Calculated properties

Within LDA, Cs₃Na₃H₄F₂ (Amm2) (remark: doubtful: the cell and its end members may not have kept one structure) is found to have an enthalpy of mixing ΔH_mix from the I4/mmm end members Cs₃H₂F and Na₃H₂F of 133.3 meV/atom.
Within LDA, Cs₅NaH₄F₂ (Cmmm) (remark: doubtful: the cell and its end members may not have kept one structure) is found to have an enthalpy of mixing ΔH_mix from the I4/mmm end members Cs₃H₂F and Na₃H₂F of 54.19 meV/atom.